Computed values

hexagonal As3Cs6Sc2Se3Y (P-62m) by PBE0 (remark: doubtful: it includes the strain energy of another functional's geometry) -> enthalpy of mixing ΔH_mix from the P-6m2 end members Cs2YAsSe and Cs2ScAsSe -2.802 meV/atom